First-principles data

Within r2SCAN, a neutral Mn vacancy in V2MnFe (space group P4/mmm) (32-atom cell) (remark: doubtful) is found to have a density of states within about 0.4 eV of the Fermi energy of 0.753 states/eV per atom, a near-EF spin polarization of 15.88 %, a net spin magnetization integrated over the cell of 4.583 Bohr magnetons and a largest atomic spin magnetic moment of 1.825 Bohr magnetons.
Within TPSS, Hf2ZrC3 (space group P-3m1) is found to have a density of states within about 0.4 eV of the Fermi energy of 0.147 states/eV per atom.
C_i[0] in Sn3In (space group Pm-3m) (32-atom simulation cell) was studied in PBE (remark: doubtful), where its density of states within about 0.4 eV of the Fermi energy equals 0.492 states/eV per atom.
Within PBEsol, Mn_Ni[0] in Ni4Mn3Al (space group Im-3m) (32-atom simulation cell) (remark: doubtful) is found to have a density of states within about 0.4 eV of the Fermi energy of 0.856 states/eV per atom, a near-EF spin polarization of -25.18 %, a net spin magnetization integrated over the cell of 47.85 Bohr magnetons and a largest atomic spin magnetic moment of 3.316 Bohr magnetons.
V_Al[0] in C15 ScAl2 (24-atom simulation cell) was studied in PBEsol, where its density of states within about 0.4 eV of the Fermi energy equals 0.707 states/eV per atom.
MnCoSb4 (space group P2/m) was studied in PBE, where its density of states within about 0.4 eV of the Fermi energy equals 0.532 states/eV per atom, its near-EF spin polarization equals -34.02 % and its largest atomic spin magnetic moment equals 2.390 Bohr magnetons.
Within vdW-DF-C09, H_i[0] in Sn3Ge8C (space group Pm) (24-atom simulation cell) is found to have a density of states within about 0.4 eV of the Fermi energy of 0.166 states/eV per atom.
Bi_Nb in NbO (space group Pm-3m) (1-in-12 replacement) was studied in PBE, where its density of states within about 0.4 eV of the Fermi energy equals 0.405 states/eV per atom.
Li_Sn[0] in Li2AgSn (space group Fm-3m) (32-atom simulation cell) was studied in PBEsol+D3(BJ), where its density of states within about 0.4 eV of the Fermi energy equals 0.320 states/eV per atom.
Bi_Ge (next to 5 Ge and 5 W) in WGeSi (space group Amm2) (1-in-8 replacement) was studied in PW91, where its density of states within about 0.4 eV of the Fermi energy equals 0.235 states/eV per atom.
In_Si (next to 4 Co, 2 Pt and 2 Si) in CoPtSi2 (space group Pmc2_1) (12.5% In-doped) was studied in r2SCAN, where its density of states within about 0.4 eV of the Fermi energy equals 0.263 states/eV per atom.
Within PBEsol, A15 Nb3Ga (space group Pm-3n) is found to have a density of states within about 0.4 eV of the Fermi energy of 1.269 states/eV per atom.
Hf2Ti6C5 (space group R-3m) was studied in PBEsol, where its density of states within about 0.4 eV of the Fermi energy equals 0.478 states/eV per atom and its Hf8C5–Ti8C5 mixing energy (R-3m endmembers as reference) equals 15.46 meV atom⁻¹.
Within LDA, S_N in Cu4SnN4 (space group P-43m) (1-in-16 replacement) is found to have a density of states within about 0.4 eV of the Fermi energy of 0.686 states/eV per atom.
Within vdW-DF2, Cl substituting for C in Hf2TiCN2 (space group P3m1) (1 in 4) is found to have a density of states within about 0.4 eV of the Fermi energy of 0.344 states/eV per atom.
Within optB88-vdW, Sb_Sn (site 1 of 3) in Au2CuSn3 (space group P-3m1) (5.56% Sb-doped) is found to have a density of states within about 0.4 eV of the Fermi energy of 0.376 states/eV per atom.
Ta3TiC4 (space group C2/m) was studied in r2SCAN, where its density of states within about 0.4 eV of the Fermi energy equals 0.300 states/eV per atom.
Ni_Se[0] in sederholmite (NiSe) (32-atom simulation cell) was studied in LDA, where its density of states within about 0.4 eV of the Fermi energy equals 0.814 states/eV per atom.
Within PBEsol, ordered Ta0.5Nb0.5C (space group P-6m2) is found to have a density of states within about 0.4 eV of the Fermi energy of 0.423 states/eV per atom.
As_O in rutile-type RuO2 (1-in-16 replacement) was studied in PBEsol, where its density of states within about 0.4 eV of the Fermi energy equals 0.646 states/eV per atom.
Within r2SCAN, PtCu4 (space group R-3m) is found to have a density of states within about 0.4 eV of the Fermi energy of 0.318 states/eV per atom.
Hg_i[0] in HgZn4As3 (space group P4/mmm) (32-atom simulation cell) was studied in r2SCAN+rVV10, where its density of states within about 0.4 eV of the Fermi energy equals 0.236 states/eV per atom.
Mo substituting for Ta (site 1 of 2) in TiTa4VC4 (space group C2/m) (25% Mo) was studied in PBEsol, where its density of states within about 0.4 eV of the Fermi energy equals 0.381 states/eV per atom.
Within LDA, Al_Si in Zr5C3Si2 (space group C2/m) (1-in-6 replacement) is found to have a density of states within about 0.4 eV of the Fermi energy of 0.291 states/eV per atom.
alpha-SnO (space group P4/nmm) (biaxially strained by -0.75% in the (001) plane) was studied in rVV10, where its density of states within about 0.4 eV of the Fermi energy equals 0.044 states/eV per atom.
Within rev-vdW-DF2, Nb_Hf[0] in HfTaNbC3 (space group Imm2) (30-atom simulation cell) is found to have a density of states within about 0.4 eV of the Fermi energy of 0.301 states/eV per atom.
Within r2SCAN, IrRhPt2O8 (space group Pmmm) is found to have a density of states within about 0.4 eV of the Fermi energy of 0.466 states/eV per atom.
Mn2FeO6 (space group Cmce) was studied in LDA (remark: not the ground state; doubtful), where its density of states within about 0.4 eV of the Fermi energy equals 0.464 states/eV per atom and its near-EF spin polarization equals -78.05 %.
N_C (next to 6 Ta) in HfTaAlC (space group P-3m1) (1-in-8 replacement) was studied in PBE, where its density of states within about 0.4 eV of the Fermi energy equals 0.328 states/eV per atom.
Within TPSS, CsScCl3 (space group P6_3/mmc) is found to have a density of states within about 0.4 eV of the Fermi energy of 0.331 states/eV per atom.
Within PBEsol, a neutral Ba vacancy in tetragonal BaFe2As2 (space group I4/mmm) (25-atom cell) (remark: doubtful) is found to have a density of states within about 0.4 eV of the Fermi energy of 0.876 states/eV per atom.
Within vdW-DF2, Al_Si (site 1 of 8) in Sn3Si4 (space group R3m) (4.17% Al-doped) is found to have a density of states within about 0.4 eV of the Fermi energy of 0.153 states/eV per atom.